HSE06 gives Ni5Ru4V4 (100) (I4/m) (13.8 Å thick) a calculated energy gap of 0.00 eV.
MACE-MPA-0 (machine-learned potential) gives Ir-site Cu (11-fold site) in Ir3Si2 (P-3m1) (1 out of 18) a ΔE_sub of 1.26 eV.
HSE06 predicts that Bi substituting for Nb in NbTe4 (C2/c) (1 in 6) (remark: doubtful: it includes the strain energy of another functional's geometry) has a ΔE_sub of 2.71 eV.
SCAN+rVV10 predicts that La-site Y in ZrLa2O5 (Cmcm) (1 out of 8) (remark: doubtful: it includes the strain energy of another functional's geometry) has a ΔE_sub of -0.30 eV.
PBEsol predicts that SnZrS3Se (Cm) has a density of electronic states g(E) within roughly 0.4 eV on either side of the Fermi level of 0.202 states/eV per atom.
MACE-MPA-0 (machine-learned potential) predicts that Al2Ni2Co2Zr2LuY (Pmm2) has a polycrystalline shear modulus in the Voigt-Reuss-Hill approximation of 35.75 GPa, a Hill Young's modulus EH of 96.38 GPa, a max. Γ phonon freq. (computed cell) of 327.4 1/cm, a mixing energy relative to YZrCoNiAl and LuZrCoNiAl in the Pmm2 structure of -5.689 meV/atom, a Poisson's ratio νH in the Hill approximation of 0.348 and a longitudinal sound speed in the polycrystalline material of 4.638 km s⁻¹.
r2SCAN+SOC gives a neutral Au vacancy (site 3 of 4) in Au3CuSn4 (P-3m1) (48-atom cell, from the pure elements) (remark: doubtful: it includes the strain energy of another functional's geometry) a formation energy of 0.84 eV.
r2SCAN gives Sn2Ca2TeSeO12 (C2) an enthalpy of formation of -1.86 eV per atom.
SevenNet-0 (machine-learned potential) gives AuV8Ta3 (P3m1) an elastic stiffness coefficient c44 of 40.11 GPa and a Poisson's ratio νH in the Hill approximation of 0.397.
r2SCAN predicts that a (110) film of Ti2WRh (about 9 Å thick, with Hf for the outermost Ti) has a density of electronic states g(E) within roughly 0.2 eV on either side of the Fermi level of 0.907 states/eV per atom.
MACE-MPA-0 (machine-learned potential) predicts that Cu2YLaO4 (11-20) (P-3m1) (5.5 Å thick) has a γ_surf of 0.89 J m⁻².
PBEsol gives Ga-site Zn (site 2 of 2) in Ga3BP4 (P-4m2) (1 out of 12) a calculated maximum gap around the Fermi energy of 0.339 eV and a calculated HOMO-LUMO gap of 0.000 eV.
r2SCAN gives Zr substituting for La (next to 4 Cu, 10 Ge and 1 Pt) in La2PtCuGe4 (C2) (1 in 8) a ΔE_sub of 2.38 eV.
PBEsol predicts that Na2RbCs3As2 (P3m1) has an average electron effective mass of 0.13 mₑ.
r2SCAN gives Ca-site Lu in WCaO4 (C2/c) (1 out of 4) a total spin moment per cell of 0.998 Bohr magnetons.
HSE06 gives Co2PdAu5Ni6 (C2) (remark: doubtful: it includes the strain energy of another functional's geometry) a mixing energy relative to CoPd3Ni3 and CoAu3Ni3 in the Imm2 structure of -4.162 meV/atom.
PBEsol gives Rh3W (111) (Pm-3m) (11.0 Å thick) a γ_surf of 2.55 J m⁻².
r2SCAN+SOC predicts that Pt-site Sb (site 4 of 4) in Pt4SSe7 (P3m1) (1 out of 12) (remark: doubtful: it includes the strain energy of another functional's geometry) has a ΔE_sub of 1.00 eV.
HSE06 predicts that GaInP2 (R-3m) has a mean atomic volume of 23.2 Å^3/atom.
PBEsol+DMFT gives Al5NiCo (Cm) a largest long-lived d-shell local moment in the paramagnetic state of 0.323 Bohr magnetons, a highest instantaneous on-site magnetic moment of the d electrons of 1.381 Bohr magnetons and a mass enhancement m*/m of 1.455.
r2SCAN predicts that Sn3AgRh4La2 (C222) has a length of lattice vector a of 6.178 Å, a b lattice parameter of 6.180 Å and a c of 11.23 Å.
r2SCAN predicts that Ir-site Sn in CsCl-type AlIr (1 out of 16) has a density of electronic states g(E) within roughly 0.4 eV on either side of the Fermi level of 0.369 states/eV per atom.
N12 gives a neutral P vacancy (site 5 of 5) in In5Al2N2P5 (Imm2) (28-atom cell, from the pure elements) (remark: doubtful: it includes the strain energy of another functional's geometry) a formation energy of 2.19 eV.
rev-vdW-DF2 predicts that a neutral Zr vacancy (site 1 of 2) in HfZr3N4 (P-6m2) (32-atom cell) has a density of electronic states g(E) within roughly 0.4 eV on either side of the Fermi level of 0.273 states/eV per atom.
PET-OMat-S (machine-learned potential) gives the (010) surface of Ga3Al2P2Sb3 (Cm) (6.2 Å film) a γ_surf of 0.57 J m⁻².
PET-OMAD-S (machine-learned potential) gives BiSrK (P4/nmm) a polycrystalline shear modulus in the Voigt-Reuss-Hill approximation of 5.81 GPa, a Hill Young's modulus EH of 15.29 GPa, an elastic stiffness coefficient c11 of 25.61 GPa, an elastic stiffness coefficient c12 of 2.31 GPa, an elastic stiffness coefficient c13 of 11.63 GPa and an elastic stiffness coefficient c33 of 24.74 GPa.
LDA+SOC gives Sn2Pb2SeS2Te (Amm2) (remark: doubtful: it includes the strain energy of another functional's geometry) a mixing energy relative to Pb2Sn2S3Te and Pb2Sn2Se3Te in the Amm2 structure of 5.006 meV/atom.
r2SCAN gives FeTaTi2 (I4/mmm) a mean atomic volume of 15.5 Å^3/atom.
r2SCAN gives Ru7Nb6 (10-11) (R-3m) (13.1 Å thick) a γ_surf of 2.55 J m⁻².
HSE06 gives Pd3MoSe8 (R-3) (remark: doubtful: a missing or small moment may come from starting with too little spin, or none) a density of electronic states g(E) within roughly 0.4 eV on either side of the Fermi level of 0.486 states/eV per atom and a mixing energy relative to PdSe2 and MoSe2 in the Pa-3 structure of 5.603 meV/atom.
MACE-MPA-0 (machine-learned potential) gives Zn2Ni3Ti (P4/mmm) a mean atomic volume of 12.7 Å^3/atom.
HSE06 predicts that Ge-site Pb in CdAg2GeS4 (Pna2_1) (1 out of 4) has a calculated maximum gap around the Fermi energy of 1.465 eV and a calculated HOMO-LUMO gap of 1.465 eV. As measured, undoped CdAg2GeS4 (orthorhombic, Pna2_1, Pna21) has a band gap of 2.32 eV.